DFT results

MACE-MPA-0 (machine-learned potential) predicts that IrNiP [P4/nmm] has an atomic volume of 12.1 Å3/atom. DFT-PBEsol predicts that AuZn5Ga4 [R-3m] has a lowest optical-branch frequency at the BZ center (negative for an imaginary mode) of 30.44 cm⁻¹.